Computed values

Formula; Symmetry; Case; Method; Result
TaW2Mo; Fm-3m; (110) surface, 9.0 Å film; r2SCAN meta-GGA; computed band gap 0.00 eV
Al3AgLa12; P4/mmm, #123; neutral Vac_La defect (site 2 of 5), 32-atom cell; GGA-PBEsol; density of states within about 0.4 eV of the Fermi level 1.255 states/eV per atom